Calculations on Sb substituting for Rh in CsCl-type RhIn (space group Pm-3m) (1 in 16) with PET-MAD-S 1.6 (machine-learned potential) yield a substitution energy E<sub>sub</sub> of 3.1 eV.
Calculations on a Sb-on-Ge substitution in A15 V<sub>3</sub>Ge (on 1 of 8 sublattice sites) with r2SCAN yield a substitution energy E<sub>sub</sub> of 0.5 eV.
Calculations on a Se-on-Nb substitution in ilmenite-type lithium niobate (on 1 of 8 sublattice sites) with r2SCAN yield a substitution energy E<sub>sub</sub> of 9.0 eV.
With HSE06, we obtain for a Cd-on-Al substitution in FeAl<sub>2</sub>B<sub>2</sub> (space group No. 127) (on 1 of 16 sublattice sites) (remark: doubtful) a substitution energy E<sub>sub</sub> of 2.6 eV.
Calculations on Bi substituting for Mg in MgCd2HgS4 (space group Pm) (1 in 4) with r²SCAN-L (remark: doubtful: it includes the strain energy of another functional's geometry) yield a substitution energy E<sub>sub</sub> of 3.8 eV.
Calculations on a H-on-N substitution (site 1 of 3) in HfNb<sub>2</sub>N<sub>3</sub> (space group No. 187) (on 1 of 24 sublattice sites) with HSE06 yield a substitution energy E<sub>sub</sub> of 3.0 eV.
With optB88-vdW, we obtain for Hg substituting for Zn in SrCa2ZnO4 (space group Cmcm) (1 in 4) (remark: doubtful: it includes the strain energy of another functional's geometry) a substitution energy E<sub>sub</sub> of 3.3 eV.
With LDA, we obtain for a vanadium-on-Ti substitution in half-Heusler TiPtGe (on 1 of 8 sublattice sites) a substitution energy E<sub>sub</sub> of 1.9 eV.